Formula; Symmetry; System; Theory; Remark; Result
Ir3 V1 Y2; #166; Ta_V defect, 1 in every 4 substituted; HSE06 hybrid DFT; -; ΔE_sub -0.22 eV
Al1 Ga3 In1 P4 Sb1; #6; -; MS0; doubtful: the gap is so narrow that the bands may be inverted; hole effective mass (harmonic mean over directions) 0.187 m_e